cubic Hf4CN3 (Pm-3m)
functional: PBEsol
mass density: 13.82 g cm⁻³
mean nearest-neighbour distance: 2.259 Å
a-axis length: 4.519 Å
average distance from the Hf site to its 6 nearest neighbors: 2.259 Å

rhombohedral NaLiNb2O6 (R3), +2% biaxial strain in the (11-20) plane
functional: PBEsol
cell parameter along the c axis: 14.09 Å
mass density: 4.424 g cm⁻³
mean nearest-neighbour distance: 1.952 Å
distance from niobium to the closest atom in its first coordination shell: 1.871 Å
maximum first-shell Nb–neighbour separation r_max: 2.193 Å
lattice strain Δd/d_0 of the (11-20) planes: -1.101 %

tetragonal Ga3Al2P5 (I-4m2)
functional: PBE
static k value: 11.9

Ru9Pt (P-6m2), at 4.5 GPa
functional: SCAN
calculated electronic band gap: 0.00 eV